*Ir(CH2CHCH2)3 + *O → *Ir(CH2CHCH2)2(CH2CHCH) + *OH on Ir(100)
functional: optB88-vdW//rev-vdW-DF2
remark: the same calculation in rev-vdW-DF2 missed its lab check; a lower path, on which other bonds change too, may exist
E_act vs. separately adsorbed reactants: 0.39 eV

the reaction CHCHCCHCHCHCC* + O* → CHCHCCCHCHCC* + OH* on Rh(100)
functional: RPBE//rev-vdW-DF2
E_act vs. separately adsorbed reactants: 1.37 eV